DFT results

Q: What does LDA give for a tin dopant on a germanium site (Sn(Ge)) (site 2 of 6) in ordered Si₀.₅Ge₀.₅ (P3m1, #156) (1 out of 18)?
A: The lattice constant a is 3.892 Å, the lattice constant c is 19.31 Å, the mean distance from the doped site to its 4 nearest neighbours is 2.529 Å and the change in volume per atom is 1.383 %.

Task: estimate the LDA result for Pt2 S1 Se2 Te1 (P3m1, #156).
Answer: volume 20 Å³ per atom

Task: estimate the PBEsol result for C1 Nb1 Ta1 (P3m1, #156).
Answer: density of states within about 0.2 eV of the Fermi level 0.301 states/eV per atom, shear modulus (Hill average) 128.2 GPa, Young's modulus (Hill average) 329.3 GPa, elastic constant C11 465.0 GPa, elastic constant C12 159.0 GPa and elastic constant C13 138.5 GPa

Task: estimate the PBEsol result for Hf1 N3 Nb1 Zr1 (C2, #5).
Answer: volume 11 Å³ per atom

Q: What does PBE give for a (010)-oriented surface of ordered Mg₀.₅Zn₀.₅O (C2/m, #12) (6.0 Å thick)?
A: The electron affinity is 4.0 eV.

Task: estimate the r2SCAN result for a free-standing 2D crystal of Cl1 I5 Y6.
Answer: mean distance to the nearest neighbour 2.998 Å, height between the outermost atoms 7.084 Å, lattice constant a 6.843 Å, mean distance from Cl to its 3 nearest neighbours 2.763 Å and mean distance from I to its 3 nearest neighbours 3.120 Å

Task: estimate the PBEsol result for Co1 Cu3 (Cmcm, #63).
Answer: density of states within about 0.4 eV of the Fermi level 0.735 states/eV per atom, spin polarisation near the Fermi level -55.94 % and largest spin moment on one atom 1.548 μB

Task: estimate the MACE-MPA-0+D3(BJ) (machine-learned potential) result for Bi1 Sb1 Te3 (P2/m, #10).
Answer: volume 33 Å³ per atom